DFT results

Within r²SCAN molecular dynamics, the recoil ejection of SiF2(OH) from the surface of free-OH-terminated a-SiO<sub>2</sub>, reconstructed, then dosed with HF at 5.5 nm⁻² (single trajectory, recoil energy 14.24 eV, whole SiF<sub>2</sub>(OH) group kicked along the outward surface normal, 1 Si–O bond to the surface, group's Si atom 1.40 Å below the topmost atom, 1.45 nm² cell, 0 K) (remark: a learned potential made the glass) is found to have a gain in potential energy (at 127.3 fs) of 8.77 eV, a gain in potential energy (at 164.8 fs) of 10.24 eV and a gain in potential energy (at 204.96 fs) of 10.09 eV.